{"compound": "reaction Mo(PhEt)2* → Mo(PhEt)* + PhEt* on Mo(321) precovered with 9.0 NH per nm²", "system": "1.67 nm² cell, PhEt: ethylbenzene", "method": "RPBE//rev-vdW-DF2", "remark": "the saddle has no imaginary mode on a rigid slab; the layer rearranges into a higher form than its reference, and a lower one may exist; the search may have missed a lower arrangement of the layer; getting through the layer probably has a higher barrier", "E_TS − E(gas-phase reactant) [eV]": 2.79}
{"compound": "N2H4(ads) → NH2NH(ads) + H(ads) on Ru(0001) at a CH3 precoverage of 5.9 nm⁻²", "system": "supercell area of 1.02 nm²", "method": "RPBE//rev-vdW-DF2", "remark": "any barrier to entering the layer is left out", "E_TS − E(gas-phase reactant) [eV]": 0.54}
{"compound": "the reaction RhCl(PF3)2* → Rh(PF3)2* + Cl* on Rh(100)", "method": "optB88-vdW//rev-vdW-DF2", "remark": "the same calculation in rev-vdW-DF2 missed its lab check; it probably has a faster way to split", "E_TS − E(gas-phase reactant) [eV]": -3.78}
{"compound": "reaction Ir(MeCp)(chd)* → Ir(cyclo[CH2CHCHCHCHCH])(MeCp)* + H* on Ir(111) precovered with 5.6 CO per nm²", "system": "1.61 nm² cell, chd: 1,3-cyclohexadiene", "method": "rev-vdW-DF2", "remark": "this method missed its lab check on clean surfaces' barriers; any barrier to entering the layer is left out", "E_TS − E(gas-phase reactant) [eV]": -0.88}